Calculated properties

Compound, Case, Functional, Bader charge of the Pd atom [e], Outward displacement of the Pd atom [Å], Length of the Pd atom's shortest bond to the surface [Å], Number of the Pd atom's remaining bonds to the surface
α-PdCl2(110) slab, "top Pd atom (originally bonded to 4 Cl) carrying 1 Br (the surface has 1 Cl fewer), lateral cell area of 1.55 nm²", r2SCAN+rVV10, 0.64, 0.04, 2.31, 3